First-principles data

We ran HSE06 on the (1 0 0) face of CoPdNi [C2/m] (t_film = 15.9 Å) (remark: doubtful: it includes the strain energy of another functional's geometry) and found that its surface energy is 1.3 J/m².

When the (1 1 0) face of ordered LaIn0.5Ga0.5 [P4/mmm] (t_film = 8.0 Å) is calculated with PBEsol, the surface energy is 0.9 J/m².